crystal  symmetry  system  theory  remark  result
SnIn6Fe6CdO21  No. 176  -  r²SCAN+U  -  volume 12 Å³ per atom
Co2Fe12P7  No. 174  -  r2SCAN meta-GGA  -  volume 11 Å³ per atom
(110) Ga4PdCr6 surface  No. 36  -  r2SCAN meta-GGA  -  surface energy 1.8 J/m²
Fe2Cu2TeSe3  No. 5  -  r2SCAN meta-GGA  -  net magnetic moment 0.0 μB per atom
SnS6  P-1  (001) surface  r²SCAN+rVV10  -  ionization potential 6.2 eV
WTa2O7  No. 14  -  r²SCAN+rVV10  -  density 9.39 g/cm³; energy above competing phases 8 meV/atom; cohesive energy 7.33 eV/atom; states at Fermi level 0.04 per eV per atom
CdCuO2  No. 67  -  r²SCAN+U  -  bulk modulus 149 GPa
HfNb5C4  C2/m  (11-1) surface  r2SCAN meta-GGA  -  surface energy 2.6 J/m²
PdCa2As  No. 38  -  r2SCAN meta-GGA  the magnetic order is undecided  net magnetic moment 0.1 μB per atom
AlFeNaH6  No. 149  -  r2SCAN meta-GGA  -  energy to give off H2 0.28 eV per molecule; mass that the first step gives off as H2 3.60 %
Ca5Zr3Ge6SiTeO28  P1  -  r2SCAN meta-GGA  -  electronic permittivity by r2SCAN 4.05
FeCaAs2  No. 11  -  r2SCAN meta-GGA  -  shear modulus 41 GPa; Young's modulus 100 GPa
TiMnTe2  No. 164  -  r2SCAN meta-GGA  -  largest atomic moment 4.31 μB; magnetisation 0.00 T; size of the spin polarisation at Fermi level 0.00 %; lead of parallel spins over the best other order -126 meV per magnetic atom
Pd9Ni2MgTe2  No. 123  double counting: fixed, bands: pbesol, kelvin: 600  PBEsol+DMFT at 600 K with a fixed double counting  -  magnetic ions' share of the states at the poorer edge of the gap by DMFT, taken as 0 if there is no gap or a wide band sets it 0.00 %
MgTi3O6  R3  -  r2SCAN meta-GGA  -  net magnetic moment 0.2 μB per atom
Rh2Si2Se  No. 164  -  r²SCAN+rVV10  -  volume 16 Å³ per atom
GaLaCa2S5  No. 11  -  r2SCAN meta-GGA  -  formation energy -1.9 eV per atom
Os3NbZr3Si2  No. 189  -  r2SCAN meta-GGA  -  formation energy -0.7 eV per atom
Cs2AgBF6  No. 125  -  HSEsol  -  net magnetic moment 0.0 μB per atom
WVScO7  No. 8  -  r²SCAN+rVV10  -  formation energy -2.8 eV per atom
Gd4KH3Br8  No. 6  -  r2SCAN meta-GGA  -  shear modulus 12 GPa; Young's modulus 29 GPa
AlMg2CuTe4  No. 82  -  r2SCAN meta-GGA  -  density 4.42 g/cm³; energy above competing phases 19 meV/atom; cohesive energy 3.22 eV/atom
NbTa2LaN6  No. 62  -  r2SCAN meta-GGA  -  volume 13 Å³ per atom
MnZn2As2  R-3m  u: 5.4, double counting: fixed, bands: r2scan, kelvin: 600  r²SCAN+DMFT at 600 K with U = 5.4 eV and a fixed double counting, paramagnetic  -  paramagnet's gap by DMFT 0.0 eV; paramagnet's largest lasting local moment along one axis by DMFT 4.32 μB; largest instantaneous local moment along one axis by DMFT 4.38 μB